freestanding nanosheet of polar Pmn2_1-phase HfO2 with (101) faces and 6 cation layers, indexed on a 3.4 × 5.1 × 3.8 Å cell, 1×2 cell, with 1 × (O²⁻ added on the positive face and O²⁻ taken off on the negative face) per 52 Å² cell | r2SCAN+rVV10 (remark: not checked against measurements; includes the effect of the field from its faces' net charge; it may have no barrier to the lower form; rough, as the bare film leaves this phase; only metastable) | energy change relative to the bare film per pair of surface charges added (negative = favorable) 3.734 eV
Pca2_1 Hf0.5Zr0.5O2 (011) slab in vacuum (8 cation layers), polar axis c, Hf and Zr in alternate planes, at +3% biaxial strain, with 1 × (OH⁻ added on the positive face and H⁺ added on the negative face) per 40 Å² cell | r2SCAN on r2SCAN+rVV10 geometries (remark: not checked against measurements; rough, as the bare film leaves this phase) | ΔE_rxn per pair of charges added to the faces (clean-slab reference, H2O consumed, exothermic if negative) -1.044 eV